Calculated properties

amorphous InGaZnO4 of low density (5.53 g/cm³), H atom (neighbours Zn at 1.75 Å (which has 3 O), Zn at 1.82 Å (3 O); nearest O at 2.48 and 2.60 Å) at interstitial H (charge 0; as H on metal; nearest metals Zn at 1.7 Å, Zn at 1.8 Å, Ga at 3.1 Å, Zn at 3.4 Å and Ga at 3.6 Å) / HSE06 on r²SCAN geometries (remark: a learned potential made the glass; the structure isn't a minimum in HSE06; this form is never the stable one in HSE06) / ¹H Fermi contact hyperfine coupling 672 MHz / smallest-magnitude principal value of the ¹H hyperfine tensor 670 MHz / principal value of A(¹H) with the second-largest magnitude 670 MHz / A_max(¹H) (hyperfine principal value of largest magnitude) 675 MHz